DFT results

1. amorphous HfO<sub>2</sub> with F (rearranged, 5.0 HF adsorbed per nm²), 1.20 nm² cell: r2SCAN+rVV10 (remark: a rebuilt layer, which a real surface needn't reach; from a provisional projection; one patch of a glass that a learned potential made) mean ICOHP of the intact back bonds to Hf before the modification (surface O bonded to 1 H of the added atoms) -4.54 eV, mean ICOHP of the intact back bonds to Hf after the modification (surface O bonded to 1 H of the added atoms) -3.32 eV